Formula & Symmetry & Case & Method & Remark & Surface formation energy [J/m2] \\
\hline
Ag$_2$InBS$_4$(1 0 0) & I$\bar{4}$, #82 & 5.5 Å film & SevenNet-l3i5 (machine-learned potential) & - & 0.30 \\
Rh$_3$CuZn$_2$(0 1 0) & Cmmm, #65 & 18.9 Å film & r²SCAN+SOC & doubtful: it includes the strain energy of another functional's geometry & 1.86 \\
Zr$_2$AgAl(1 0 0) & I4/mmm, #139 & 4.3 Å film & MACE-MPA-0 (machine-learned potential) & - & 1.45 \\
Pt$_2$PdCu$_3$(1 1 0) & P4/mmm, #123 & 3.9 Å film & MACE-MPA-0 (machine-learned potential) & - & 1.60 \\
Ti$_3$Se$_4$(0 1 0) & C2/m, #12 & 5.2 Å film & r2SCAN meta-GGA & - & 0.68 \\
ZrMo3C2N2 & C2/m & (010) surface, 4.4 Å film & HSE06 hybrid DFT & doubtful: it includes the strain energy of another functional's geometry & 2.76 \\
IrCo$_3$Ni$_2$(11$\bar{2}$0) & P3m1, #156 & 5.1 Å film & DFT-LDA & doubtful: it includes the strain energy of another functional's geometry & 3.35 \\
CaMgLaAg & P4mm & (110) surface, 8.0 Å film & PET-MAD-S 1.6 (machine-learned potential) & - & 0.74 \\
Sc2Mn2Ga2C & C2/m & (100) surface, 4.3 Å film & r2SCAN meta-GGA & doubtful: the reference from which the result counts may be unsound & 1.46 \\
Cu$_2$ZnSiS$_3$Te(0 1 0) & Cm, #8 & 7.5 Å film & PET-OMAD-S+D3(BJ) (machine-learned potential) & - & 0.84 \\
MgAgSn(1 1 0) & F$\bar{4}$3m, #216 & 9.1 Å film & HSE06 hybrid DFT & doubtful: it includes the strain energy of another functional's geometry & 0.82 \\
La$_3$Pd$_2$NiSn$_3$(10$\bar{1}$0) & P$\bar{6}$2m, #189 & 13.1 Å film & HSE12s & doubtful: it includes the strain energy of another functional's geometry & 1.10 \\
AgBSe$_2$(1 1 0) & I$\bar{4}$2d, #122 & 10.0 Å film & r2SCAN meta-GGA & - & 0.18 \\
Sc$_2$AsTe(11$\bar{2}$0) & P6$_3$/mmc, #194 & 7.8 Å film & PET-MAD-S 1.6 (machine-learned potential) & - & 1.08 \\
Hf2CN & I41/amd & (101) surface, 8.1 Å film & rev-vdW-DF2 & doubtful: it includes the strain energy of another functional's geometry & 2.65 \\
CrMnIrSi(1 1 0) & F$\bar{4}$3m, #216 & 4.1 Å film & r2SCAN meta-GGA & doubtful: it includes the strain energy of another functional's geometry & 1.86 \\
Sr$_2$ScNbO$_6$(0 1 0) & P2$_1$/c, #14 & 11.4 Å film & r2SCAN meta-GGA & - & 1.32 \\
IrPt4Pd3 & I4/mmm & (100) surface, 3.9 Å film & PET-OMat-S (machine-learned potential) & doubtful: the cells may differ in a second way, such as a distortion that only some of them made, so their differences needn't come from the stated change & 1.81 \\
SnPtS$_2$Te$_2$(0 1 0) & Imm2, #44 & 7.8 Å film & DFT (PBEsol) & - & 0.33 \\
MgNi$_2$Cu$_3$(0001) & R$\bar{3}$m, #166 & 6.3 Å film & HSEsol & doubtful: it includes the strain energy of another functional's geometry & 1.28 \\
FeCoNi$_3$(1 1 0) & Cmcm, #63 & 13.8 Å film & DFT-LDA & doubtful: it includes the strain energy of another functional's geometry & 3.51 \\
Pd$_3$Cu(0001) & P6$_3$/mmc, #194 & 6.7 Å film & BEEF-vdW & - & 1.28 \\
Na$_2$TlAs(0 1 0) & P2$_1$/m, #11 & 11.3 Å film & r2SCAN meta-GGA & - & 0.41 \\
Ca$_2$Pd$_2$Au$_3$(1 0 0) & C2/m, #12 & 13.4 Å film & r2SCAN meta-GGA & - & 0.93 \\
CoCr$_2$Te$_4$(1 1 0) & C2/m, #12 & 11.2 Å film & MACE-MPA-0 (machine-learned potential) & - & 0.48 \\
BaZn2Sb2 & P4/nmm & (100) surface, 10.1 Å film & r2SCAN meta-GGA & - & 0.42 \\
K$_3$OBr(1 0 0) & P4/mbm, #127 & 7.3 Å film & SevenNet-0 (machine-learned potential) & - & 0.18 \\
PtAg$_3$(1 0 0) & I4/mmm, #139 & 8.1 Å film & r2SCAN meta-GGA & - & 1.24 \\
V$_5$Ge(1 0 0) & Cmmm, #65 & 4.1 Å film & HSE06 hybrid DFT & doubtful: it includes the strain energy of another functional's geometry & 2.48 \\
ScZr$_5$Rh$_6$(0 1 0) & Cmmm, #65 & 13.8 Å film & r²SCAN+SOC & doubtful: it includes the strain energy of another functional's geometry & 1.51 \\
Na2Cu2ZrS4 & C2/m & (010) surface, 7.4 Å film & MACE-MPA-0 (machine-learned potential) & - & 0.58 \\
NbW$_4$Mo(1 1 0) & Amm2, #38 & 7.8 Å film & r2SCAN meta-GGA & - & 3.57 \\